Computed values

activated complex through which TaHI4 and AlH3 exchange ligands in the gas phase to form TaH2I3 and AlH2I, singlet pathway, elementary step 2 of 2 by ωB97X-D3(BJ) -> Al–I separation for the bond created by the reaction 2.61 Å, aluminum-iodine bond order from Mayer analysis for the bond that the reaction forms 0.69